DFT results

amorphous InGaZnO4 (cooled at 3 K/ps), O atom (neighbours Zn at 1.91 Å (which has 4 O), Zn at 1.93 Å (5 O), In at 2.10 Å (5 O); 3.64 Å from the defect) at an O vacancy holding one H (charge +1; as H on metal; the missing O was bonded to 2 In, 1 Ga and 1 Zn; nearest metals In at 2.1 Å, Zn at 2.2 Å, Ga at 2.2 Å, In at 2.8 Å and Ga at 3.3 Å) / HSE06 ΔSCF on r2SCAN geometries (remark: not checked against measurements; a learned potential made the glass; includes a lasting rearrangement of the glass; without the cell's charged background, about 0.2 eV higher per unit of positive charge) / core-electron binding energy shift ΔCEBE of O 1s from the O mean in the defect-free film -1.25 eV